Crystal, Symmetry, System, Method, Remark, Result
AuCu6In, P-6m2, "neutral Cu vacancy (site 1 of 2), 24-atom cell, from the pure elements", DFT-PBEsol, -, formation enthalpy 0.8 eV
Nb₂MoNi, P4/mmm, -, DFT-PBEsol, -, density of states within about 0.2 eV of the Fermi energy 0.964 states/eV per atom; average Fermi velocity 3.198 10⁵ m/s; arithmetic mean of the Voigt and Reuss shear moduli 63.26 GPa; modulus of elasticity (Hill average) 172.9 GPa; stiffness matrix element C11 343.1 GPa; stiffness matrix element C12 175.0 GPa
Pb8S2TeSe5, I4/mmm, -, MS1, doubtful: it includes the strain energy of another functional's geometry, E_form -0.5 eV per atom
Rb3RhF6, P-1, "neutral F vacancy (site 1 of 3), 30-atom cell", DFT-HSE06, -, calculated width of the largest electronic gap close to EF 3.317 eV; calculated E_LUMO − E_HOMO 3.317 eV; total spin moment ms of the cell 1 Bohr magnetons; largest on-site spin moment 0.654 Bohr magnetons